With HSE06 + SOC, we obtain for electrons in tetragonal Ca1 Se4 Sr3 (space group #123) a Seebeck coefficient S at T = 600 K and doping concentration 1e+18 cm⁻³ of -577 μV/K, a Seebeck coefficient S at T = 600 K and doping concentration 1e+19 cm⁻³ of -380 μV/K, a Seebeck coefficient S at T = 600 K and doping concentration 1e+20 cm⁻³ of -191 μV/K and a Seebeck coefficient S at T = 600 K and doping concentration 1e+21 cm⁻³ of -54 μV/K.
Calculations on tetragonal LaVO4 (space group I41/amd) with r²SCAN yield a highest polar longitudinal optical phonon frequency of 942 cm⁻¹.
With r²SCAN, we obtain for monoclinic Ca1 O6 Sr2 Te1 (space group #14) (temperature: 300 K) a κ_L of 2.7 W/(m·K), a phonon thermal conductivity of the isotopically pure crystal of 2.7 W/(m·K), a polycrystalline lattice thermal conductivity (100 nm grain size) of 2.0 W/(m·K), a lattice heat diffusivity of 1.1 mm²/s, a volumetric specific heat at constant volume of 2.35 MJ/(m³ K) and a heat-capacity-weighted anharmonic linewidth (% of frequency) of 2.5.
Calculations on holes in monoclinic Al2 As3 In1 (space group #9) with HSE06 + SOC yield a Seebeck coefficient S at T = 900 K and doping concentration 1e+18 cm⁻³ of 661 μV/K, a Seebeck coefficient S at T = 900 K and doping concentration 1e+19 cm⁻³ of 463 μV/K, a Seebeck coefficient S at T = 900 K and doping concentration 1e+20 cm⁻³ of 273 μV/K and a Seebeck coefficient S at T = 900 K and doping concentration 1e+21 cm⁻³ of 119 μV/K.
Calculations on cubic Al1 Pt1 Ta1 (space group #216) with r²SCAN yield a total (electronic + ionic) dielectric constant of 25.9.
Calculations on tetragonal Ba1 Cu1 Ge1 In2 (space group #107) with r²SCAN yield a T_c assuming an effective Coulomb repulsion μ* of 0.10 of 0.17 K and a T_c assuming an effective Coulomb repulsion μ* of 0.16 of 0.00 K.
Calculations on tetragonal Hf3 Si2 (space group #127) (temperature: 300 K) with r²SCAN yield a cubic anharmonic force as a percentage of the harmonic force at classical thermal displacements of 12, a % of heat-carrying phonon scattering from 4ph processes of 13 and an off-diagonal contribution to lattice thermal conductivity in percent of 0.00.
With r2SCAN+U and HSE06, we obtain for rhombohedral Fe4 Ni1 O8 Zn1 (space group #160) a longitudinal piezoelectric e constant maximised over direction of 0.22 C/m², a maximum d_33 over all directions of 1.1 pC/N, a largest shear piezoelectric strain coefficient of 1.8 pC/N, an absolute value of the hydrostatic piezoelectric modulus d_h of 0.3 pC/N, a longitudinal piezoelectric g constant maximised over direction of 10.8 mV m/N and a (k_t²)_max of 0.2 %.